| compound | system | functional | remark | shortest bond from adsorbate Cl to surface Rh [Å] |
|---|---|---|---|---|
| Si2Cl6 on clean Rh(111) | non-dissociative adsorption, θ = 1.01 nm⁻² | rev-vdW-DF2 | at best metastable, as a reacted form is lower in r2SCAN+rVV10 | 2.52 |